Computed values

PBE predicts that wurtzite cadmium sulphide(10-10) surface in P63mc, #186 (thickness t = 10.7 Å) (remark: doubtful: it includes the strain energy of another functional's geometry) has a surface formation energy of 0.32 J/m^2. PET-OMAD-S (machine-learned potential) gives WMo2(010) surface in Cmmm, #65 (thickness t = 20.0 Å) a surface formation energy of 3.25 J/m^2. PBEsol predicts that half-Heusler titanium nickel tin(110) surface (thickness t = 6.2 Å) has a surface formation energy of 2.09 J/m^2. LDA predicts that NiAl2(100) surface in C2/m, #12 (thickness t = 18.9 Å) (remark: doubtful: it includes the strain energy of another functional's geometry) has a surface formation energy of 1.82 J/m^2.